{"formula": "wurtzite GaN", "sg": "#186", "case": "(Mn_Ga + Mg_Ga) complex, charge 0, spin 3/2, about Cs symmetry, nucleus: Ga with 4 N at 1.90 to 2.01 Å, 3.23 Å from the atom with the most spin, mean of 2 alike", "xc": "DD-PBE0 on HSE06 geometries", "remark": "the isotropic part lacks core polarization", "isotropic ⁶⁹Ga hyperfine coupling a [MHz]": 25.9, "axial ⁶⁹Ga hyperfine coupling b (A∥ = a + 2b) [MHz]": 1.58}
{"formula": "SiH4(a) → SiH3(a) + H(a) on Si-terminated Mo3Si(110) predosed to a coverage of 6.7 I atoms/nm²", "case": "supercell area of 1.35 nm²", "xc": "RPBE//rev-vdW-DF2", "remark": "the layer rearranges into a higher form than its reference, and a lower one may exist", "reverse activation barrier from the separately adsorbed products [eV]": 0.52, "energy of the transition state relative to the gas-phase reactant [eV]": 1.61}
{"formula": "zincblende ZnO with 12.5% In and 6.25% charge-compensating vacancies on the cation sublattice", "case": "unstressed, disorder represented by a single Zn39In6O48 quasirandom cell", "xc": "DFT (r2SCAN)", "remark": "not checked against measurements", "energy relative to the wurtzite phase [meV per formula unit]": 27.1}
{"formula": "monoclinic ZrO2", "case": "(N_O + Hf_Zr) complex, charge +4, at a 3-fold site of O, C1 symmetry, local vibrational mode: the highest of 2", "xc": "DFT (r2SCAN)", "remark": "its lab check passed, but had no case like this", "harmonic wavenumber [cm-1]": 1117, "harmonic wavenumber (¹⁵N in place of ¹⁴N at the defect's N) [cm-1]": 1095}
{"formula": "Ir atom dissolved interstitially in amorphous La2Si2O7", "case": "averaged over cells with only the lowest-energy site of each counted", "xc": "PBEsol on r2SCAN geometries", "remark": "not checked against measurements; a learned potential made the glass", "transition level above valence band (+3/+2) [eV]": 1.09, "transition level above valence band (+2/+1) [eV]": 1.53, "transition level above valence band (+1/-1) [eV]": 2.49}
{"formula": "substitutional Si on the Ga site near the interface of Al2O3 on GaN(0001)", "case": "6.1 Å deep in GaN, interface 1, Ga-face (0001) GaN/Al2O3", "xc": "HISS", "remark": "one site in one model; shallow levels aren't counted", "stable charge across the gap of GaN [e]": 1}
{"formula": "amorphous oxide with a metal composition of In:Ga:Zn = 1:4:1", "case": "Zn atom (bonded to 4 O; 3.44 Å from the defect) at an O vacancy with one H 3.1 Å away (charge -1; as H on metal; the missing O was bonded to 3 Ga; the metals nearest to the vacant site are Ga at 1.6 Å, Ga at 2.3 Å, Ga at 2.6 Å, Ga at 3.0 Å and Zn at 3.2 Å)", "xc": "HSE06 on r2SCAN geometries", "remark": "such values missed their lab check; a learned potential made the glass; it may ionize in a larger cell; metals trap two of the electrons, and in HSE06 such forms are almost never as stable as charge +1; includes a lasting rearrangement of the glass", "quadrupole coupling C_Q of ⁶⁷Zn [MHz]": 54.7}
{"formula": "Si-O bond breaking by H2O in the water-solvated SiF3-OSiH3 cluster model of SiO2", "case": "etchant at 1 mol/L, no additional explicit waters, associative path", "xc": "PBE0-D3(BJ)/SMD//B3LYP-D4", "remark": "this method missed its lab check", "Gibbs energy of the reactant complex relative to the separated reactants (25 °C) [kJ/mol]": 15.0, "Gibbs energy of the first transition state relative to the separated reactants (Si-O forms, 25 °C) [kJ/mol]": 26.9, "Gibbs energy of the first intermediate relative to the separated reactants (adduct, 25 °C) [kJ/mol]": 22.7, "Gibbs energy of the second transition state relative to the separated reactants (H transfer, 25 °C) [kJ/mol]": 108.1, "Gibbs energy of the second intermediate relative to the separated reactants (adduct, 25 °C) [kJ/mol]": 41.3, "Gibbs energy of the third transition state relative to the separated reactants (Si-O breaks, 25 °C) [kJ/mol]": 43.5}